Calculated properties

compound & symmetry & system & theory & result \\
\hline
ZrW$_2$B$_4$ & Immm & wavelength: 633, thickness: 10 & DFT-PBEsol & least plasma energy over polarisations 5.39 eV; ratio of the second-greatest to the greatest of the three principal plasma energies 0.98; reflectance at 633 nm 56 %; plasmonic quality −ε1/ε2 at 633 nm 0.00; lightness L* 80; redness a* -2 \\
VS$_2$ & P$\bar{3}$m1 & wavelength: 633, thickness: 200 & DFT-PBEsol & least plasma energy over polarisations 2.65 eV; reflectance at 633 nm 41 %; plasmonic quality −ε1/ε2 at 633 nm 0.00; lightness L* 64; redness a* 7; yellowness b* -4 \\
Sr3Nb2O7 & I4/mmm & wavelength: 633, thickness: 10 & r²SCAN+rVV10 & least plasma energy over polarisations 0.77 eV; width of the clear window above the lowest plasmon 2.47 eV; reflectance at 633 nm 34 %; plasmonic quality −ε1/ε2 at 633 nm 0.32; lightness L* 34; redness a* 43 \\
HgTaS$_2$ & Pmc2$_1$ & wavelength: 1425, thickness: 10 & DFT (r2SCAN) & least plasma energy over polarisations 0.93 eV; ratio of the second-greatest to the greatest of the three principal plasma energies 0.54; width of the clear window above the lowest plasmon 0.00 eV; reflectance at 1425 nm 58 %; plasmonic quality −ε1/ε2 at 1425 nm 0.96; lightness L* 56 \\